Simulation summary

## molybdenum (Im-3m), ordered alloy formed by replacing 1 out of every 16 Mo atoms with S, charge-neutral Mo15S cell with P4mm symmetry
DFT-r2SCAN results
remark: good to about 1 Å³
solute-induced change in volume ΔV per atom of sulfur, referenced to the pure matrix: -1.0 Å3